First-principles data

Q: What does DFT-PBE give for ScAuSi (space group P-6m2)?
A: The formation energy from the elements is -0.76 eV per atom.

Task: estimate the r²SCAN+U result for K$_2$Co$_2$O$_5$ (space group C2/m).
Answer: crystal density 3.45 g cm⁻³